DFT results

At the r2SCAN+U level, tetragonal Cu2Ni5O8 (P4/mnc, tetragonal) shows a highest magnetic moment on any atom of 1.66 μB, a saturation magnetization of 0.00 T and a ferromagnetic stabilization energy relative to the lowest competing magnetic order of -87 meV per magnetic atom.
At the r²SCAN level, orthorhombic Sm16AsS15 (Pmmm, orthorhombic) (remark: 4f levels left out) shows a calculated bandgap of 0.0 eV.